Calculated properties

[r2SCAN + spin-orbit coupling] Bi2OS2 (space group P4/nmm), free carriers (electrons) (remark: The undoped crystal's own electrons and holes change the coefficient by 10 μV/K or more up to 10¹⁸ per cm³ at 600 K and up to 10¹⁹ at 900 K, and the second set's often at heavier doping and lower temperature too. Those values hang on the gap, and on giving electrons and holes the same relaxation time. r2SCAN usually makes a gap too narrow. HSE06 gives these bands a gap of 0.64 eV): absolute Seebeck coefficient S(T = 300 K) at doping level N = 1e+18 cm⁻³ = -470 uV/K, absolute Seebeck coefficient S(T = 300 K) at doping level N = 1e+19 cm⁻³ = -272 uV/K, absolute Seebeck coefficient S(T = 300 K) at doping level N = 1e+20 cm⁻³ = -90 uV/K, absolute Seebeck coefficient S(T = 300 K) at doping level N = 1e+21 cm⁻³ = -19 uV/K